First-principles data

Al1 Ga4 In1 P6 in Pmm2, orthorhombic, neutral antisite aluminum on the gallium sublattice (Al_Ga) (site 4 of 4), 24-atom supercell
functional: r2SCAN+rVV10
calculated widest band gap in the vicinity of the Fermi level: 1.698 eV
calculated energy separation between the highest filled and lowest empty states: 1.698 eV

In1 Na1 Se2 in R-3m, rhombohedral, indium-site silicon (Si_In), on 1 of 7 sublattice sites
functional: LDA (VWN)
calculated widest band gap in the vicinity of the Fermi level: 0.618 eV
calculated energy separation between the highest filled and lowest empty states: 0.000 eV

Zr2WTi2C5 in R-3m, B substituting for C (next to 6 Ti), 1 in 20
functional: HSE
energy of substitution: 1.06 eV

Cl12 Sc7 in R-3, rhombohedral, scandium-site indium (In_Sc) (6-fold site), on 1 of 14 sublattice sites
functional: mBEEF
remark: doubtful: it includes the strain energy of another functional's geometry
energy of substitution: 1.54 eV

RuNi4Al5 in P4/mmm, (110) surface, 6.2 Å film
functional: GAM
DOS near E_F (about ±0.2 eV): 0.566 states/eV per atom

K4 O5 Rh1 in I4, tetragonal, neutral oxygen vacancy (V_O) (site 1 of 2), 30-atom supercell
functional: GGA-PBEsol
calculated energy separation between the highest filled and lowest empty states: 0.000 eV

Cd1 Hg4 Se3 Te2 in Imm2, orthorhombic
functional: BLYP
calculated band-gap energy: 0.00 eV

InGa3NAs3 in Pm, neutral Ga vacancy (next to 4 As), 32-atom cell
functional: r²SCAN
avg. 1NN radial relaxation around the defect (+ outward, − inward): -0.577 Å
maximum displacement of a host atom from its unrelaxed position: 2.122 Å